At the DFT-PBEsol level, Y₆WO₁₂ in R3̄, rhombohedral (remark: doubtful) shows a hole effective mass (harmonic mean over directions) of 2.112 m₀.

At the DFT-PBEsol level, V₃B₄ in Immm, orthorhombic (4 GPa) shows an electronic DOS in a window of about ±0.2 eV centered on the Fermi energy of 0.397 states/eV per atom.

At the DFT (LDA) level, HfTi4C4P in I4/mmm (remark: doubtful: it includes the strain energy of another functional's geometry) shows a heat of formation of -0.76 eV per atom.

At the DFT-PBEsol level, Sn5Cd2Se3Te4 in Imm2 shows a heat of formation of -0.33 eV per atom.